First-principles data

| Compound | Space group | System | Method | Result |
|---|---|---|---|---|
| Ga1.75As0.25O3 | C2/m | random alloy | HSE06 | calculated band gap 2.79 eV |
| monoclinic HfO2 | P21/c | Sr on Hf's site next to Y on Hf's site | HSE06 | binding energy (positive if they attract) (Sr_Hf(-2) + Y_Hf(-1) → Sr_Hf–Y_Hf(-3)) -0.35 eV |